Computed values

With EAM (force field), we obtain for PtAu5Ag4 (space group #123) an elastic constant C44 of 48.19 GPa, a Poisson's ratio (Hill average) of 0.388, a longitudinal speed of sound in a polycrystal of 3.409 km/s, a transverse speed of sound in a polycrystal of 1.457 km/s and an elastic Debye temperature of 192.2 K. Calculations on FePt2Ga (space group #139) with MACE-MPA-0 (machine-learned potential) yield an elastic constant C44 of 64.06 GPa, a Poisson's ratio (Hill average) of 0.364, a longitudinal speed of sound in a polycrystal of 4.154 km/s, a transverse speed of sound in a polycrystal of 1.919 km/s and an elastic Debye temperature of 263.4 K. Calculations on Sr4CaBi2O2 (space group #123) with SevenNet-0 (machine-learned potential) yield an elastic constant C44 of 18.14 GPa, a highest zone-centre vibration of the computed cell of 347.9 cm⁻¹, an energy of mixing from Sr5Bi2O2 and Ca5Bi2O2 in the P4/mmm structure of -12.83 meV/atom, a Poisson's ratio (Hill average) of 0.309, a longitudinal speed of sound in a polycrystal of 3.373 km/s and a transverse speed of sound in a polycrystal of 1.773 km/s. Calculations on LaYO3 (space group #148) with MACE-MPA-0 (machine-learned potential) yield an elastic constant C44 of 45.91 GPa, a Poisson's ratio (Hill average) of 0.321, a longitudinal speed of sound in a polycrystal of 5.663 km/s, a transverse speed of sound in a polycrystal of 2.906 km/s and an elastic Debye temperature of 381.8 K. With MACE-MPA-0 (machine-learned potential), we obtain for ScZr4Co5 (space group #123) an elastic constant C44 of 34.85 GPa, a Poisson's ratio (Hill average) of 0.351, a longitudinal speed of sound in a polycrystal of 4.963 km/s, a transverse speed of sound in a polycrystal of 2.380 km/s and an elastic Debye temperature of 315.5 K. With PET-MAD-S 1.6 (machine-learned potential), we obtain for Hf5RhSb2 (space group #140) an elastic constant C44 of 30.46 GPa, a Poisson's ratio (Hill average) of 0.318, a longitudinal speed of sound in a polycrystal of 3.884 km/s, a transverse speed of sound in a polycrystal of 2.005 km/s and an elastic Debye temperature of 243.7 K. With MACE-MPA-0 (machine-learned potential), we obtain for Co7Ni2Cu (space group #156) an elastic constant C44 of 69.99 GPa and a Poisson's ratio (Hill average) of 0.303. With PET-OMAD-S (machine-learned potential), we obtain for Ba8Pt3S (space group #166) an elastic constant C44 of 25.46 GPa and a Poisson's ratio (Hill average) of 0.155.